DFT results

The etch step (*Si)2(*SiF)Si• + CF3I(g) → (*Si)2(*SiF)SiI + CF3(g) (the dangling bond taking I from CF3I) on Si(100)-(2×1), with one F on each dimer atom (1.18 nm² cell) was studied in r2SCAN+rVV10, where its new Si-I bond length in the product equals 2.45 angstrom.